Simulation summary

Within MACE-MPA-0 (machine-learned potential), RhCuAl3 [I4mm] is found to have an elastic constant C44 of 1.98 GPa, a Poisson's ratio (Hill average) of 0.427, a longitudinal speed of sound in a polycrystal of 4.801 km/s, a transverse speed of sound in a polycrystal of 1.710 km/s and an elastic Debye temperature of 239.4 K.
Within MACE-MPA-0 (machine-learned potential), K$_{2}$NaBi [P6$_{3}$/mmc, no. 194] is found to have an elastic constant C44 of 6.62 GPa, a Poisson's ratio (Hill average) of 0.256, a longitudinal speed of sound in a polycrystal of 2.796 km/s, a transverse speed of sound in a polycrystal of 1.602 km/s and an elastic Debye temperature of 153.8 K.
Within HSE06 hybrid DFT, RbSnInBr$_{6}$ [P312, no. 149] is found to have an elastic constant C44 of 4.32 GPa, a highest zone-centre vibration of the computed cell of 175.3 cm⁻¹, a Poisson's ratio (Hill average) of 0.359, a longitudinal speed of sound in a polycrystal of 2.047 km/s, a transverse speed of sound in a polycrystal of 0.961 km/s and an elastic Debye temperature of 94.05 K.
AgNi [Pm$\bar{3}$m, no. 221] was studied in HSE06 hybrid DFT, where its elastic constant C44 equals 250.8 GPa, its largest spin moment on one atom equals 0.272 μB and its Poisson's ratio (Hill average) equals 0.226.
Within MACE-MPA-0 (machine-learned potential), Ta4Mo5 [P-3m1] is found to have an elastic constant C44 of 131.4 GPa, a Poisson's ratio (Hill average) of 0.345, a longitudinal speed of sound in a polycrystal of 5.611 km/s, a transverse speed of sound in a polycrystal of 2.732 km/s and an elastic Debye temperature of 357.8 K.
Within PET-MAD-S 1.6 (machine-learned potential), Fr$_{2}$AgScBr$_{2}$Cl$_{4}$ [I4/mmm, no. 139] is found to have an elastic constant C44 of 11.75 GPa, a Poisson's ratio (Hill average) of 0.295, a longitudinal speed of sound in a polycrystal of 2.946 km/s, a transverse speed of sound in a polycrystal of 1.587 km/s and an elastic Debye temperature of 168.4 K.
YScO$_{2}$H$_{2}$ [P$\bar{4}$m2, no. 115] was studied in MACE-MPA-0 (machine-learned potential), where its elastic constant C44 equals 66.88 GPa, its Poisson's ratio (Hill average) equals 0.280, its longitudinal speed of sound in a polycrystal equals 7.800 km/s, its transverse speed of sound in a polycrystal equals 4.310 km/s and its elastic Debye temperature equals 644.3 K.
Within PET-MAD-S 1.6+D3(BJ) (machine-learned potential), Ga$_{7}$AlAs$_{7}$P [R3m, no. 160] is found to have an elastic constant C44 of 37.16 GPa, a Poisson's ratio (Hill average) of 0.244, a Vickers hardness (empirical estimate) of 6.326 GPa, a longitudinal speed of sound in a polycrystal of 4.967 km/s, a transverse speed of sound in a polycrystal of 2.889 km/s and an elastic Debye temperature of 339.9 K.
Within SevenNet-0+D3(BJ) (machine-learned potential), RbAlSbH [P3m1, no. 156] is found to have an elastic constant C44 of 12.46 GPa, a Poisson's ratio (Hill average) of 0.319, a longitudinal speed of sound in a polycrystal of 3.455 km/s, a transverse speed of sound in a polycrystal of 1.780 km/s and an elastic Debye temperature of 198.3 K.
Mg$_{3}$ZnSe$_{2}$Te$_{2}$ [R3m, no. 160] was studied in PET-OMat-S (machine-learned potential), where its elastic constant C44 equals 13.41 GPa, its Poisson's ratio (Hill average) equals 0.330, its longitudinal speed of sound in a polycrystal equals 3.968 km/s, its transverse speed of sound in a polycrystal equals 1.999 km/s and its elastic Debye temperature equals 216.1 K.
Within PET-OMAD-S (machine-learned potential), In$_{2}$B$_{4}$As$_{3}$Bi$_{3}$ [P3m1, no. 156] is found to have an elastic constant C44 of 25.56 GPa, a Poisson's ratio (Hill average) of 0.294, a longitudinal speed of sound in a polycrystal of 3.914 km/s, a transverse speed of sound in a polycrystal of 2.114 km/s and an elastic Debye temperature of 252.1 K.
Within GGA-PBEsol, In$_{2}$Ga$_{4}$PBi$_{5}$ [P3m1, no. 156] is found to have an elastic constant C44 of 16.40 GPa, a Poisson's ratio (Hill average) of 0.307, a longitudinal speed of sound in a polycrystal of 3.143 km/s, a transverse speed of sound in a polycrystal of 1.660 km/s and an elastic Debye temperature of 174.9 K.
NiAu$_{4}$Cu$_{2}$ [I4/mmm, no. 139] was studied in SevenNet-0 (machine-learned potential), where its elastic constant C44 equals 40.65 GPa, its Poisson's ratio (Hill average) equals 0.401, its longitudinal speed of sound in a polycrystal equals 3.414 km/s, its transverse speed of sound in a polycrystal equals 1.391 km/s and its elastic Debye temperature equals 184.3 K.
Within PET-OMat-S (machine-learned potential), TaNb$_{2}$C$_{3}$ [P4/nmm, no. 129] is found to have an elastic constant C44 of 124.0 GPa, a Poisson's ratio (Hill average) of 0.268, a longitudinal speed of sound in a polycrystal of 7.210 km/s, a transverse speed of sound in a polycrystal of 4.058 km/s and an elastic Debye temperature of 598.0 K.
Within EAM (force field), AuAgCu [I4mm, no. 107] is found to have an elastic constant C44 of 58.74 GPa, a Poisson's ratio (Hill average) of 0.368, a longitudinal speed of sound in a polycrystal of 3.724 km/s, a transverse speed of sound in a polycrystal of 1.700 km/s and an elastic Debye temperature of 229.2 K.
CaAuN [P4$_{2}$/mmc, no. 131] was studied in GGA-PBEsol, where its elastic constant C44 equals 28.14 GPa, its Poisson's ratio (Hill average) equals 0.306, its longitudinal speed of sound in a polycrystal equals 4.391 km/s, its transverse speed of sound in a polycrystal equals 2.320 km/s and its elastic Debye temperature equals 299.8 K.
Sr2Ir2GaSn [P4mm] was studied in PET-OMAD-S (machine-learned potential), where its elastic constant C44 equals 27.52 GPa, its Poisson's ratio (Hill average) equals 0.199, its longitudinal speed of sound in a polycrystal equals 3.338 km/s, its transverse speed of sound in a polycrystal equals 2.047 km/s and its elastic Debye temperature equals 233.3 K.
Pb$_{3}$SnO$_{6}$ [R$\bar{3}$, no. 148] was studied in MACE-MPA-0 (machine-learned potential), where its elastic constant C44 equals 45.34 GPa, its Poisson's ratio (Hill average) equals 0.277, its longitudinal speed of sound in a polycrystal equals 4.148 km/s, its transverse speed of sound in a polycrystal equals 2.304 km/s and its elastic Debye temperature equals 309.2 K.
Mg3SnTe4 [P4/mmm] was studied in GGA-PBEsol, where its elastic constant C44 equals 22.69 GPa, its Poisson's ratio (Hill average) equals 0.249, its longitudinal speed of sound in a polycrystal equals 4.072 km/s, its transverse speed of sound in a polycrystal equals 2.356 km/s and its elastic Debye temperature equals 258.6 K.
Within PET-OMat-S (machine-learned potential), Cd$_{2}$Hg$_{2}$SeTe$_{3}$ [P3m1, no. 156] is found to have an elastic constant C44 of 11.34 GPa, a Poisson's ratio (Hill average) of 0.332, a longitudinal speed of sound in a polycrystal of 2.853 km/s, a transverse speed of sound in a polycrystal of 1.430 km/s and an elastic Debye temperature of 145.8 K.
In5Al2As5P2 [R3m] was studied in PET-MAD-S 1.6 (machine-learned potential), where its elastic constant C44 equals 26.43 GPa, its Poisson's ratio (Hill average) equals 0.295, its Vickers hardness (empirical estimate) equals 4.454 GPa, its longitudinal speed of sound in a polycrystal equals 4.573 km/s, its transverse speed of sound in a polycrystal equals 2.465 km/s and its elastic Debye temperature equals 276.5 K.
Within PET-MAD-S 1.6 (machine-learned potential), trigonal Ta2NbMoP4 [P3m1, #156] is found to have an elastic constant C44 of 157.0 GPa, a Poisson's ratio (Hill average) of 0.228, a longitudinal speed of sound in a polycrystal of 5.988 km/s, a transverse speed of sound in a polycrystal of 3.556 km/s and an elastic Debye temperature of 470.9 K.
Within SevenNet-l3i5 (machine-learned potential), HfCuAl [P-6m2] is found to have an elastic constant C44 of 58.60 GPa, a Poisson's ratio (Hill average) of 0.337, a longitudinal speed of sound in a polycrystal of 4.649 km/s, a transverse speed of sound in a polycrystal of 2.307 km/s and an elastic Debye temperature of 302.2 K.
Within SevenNet-0 (machine-learned potential), CdMg6S7 [R3m] is found to have an elastic constant C44 of 18.45 GPa, a Poisson's ratio (Hill average) of 0.325, a longitudinal speed of sound in a polycrystal of 5.804 km/s, a transverse speed of sound in a polycrystal of 2.959 km/s and an elastic Debye temperature of 344.4 K.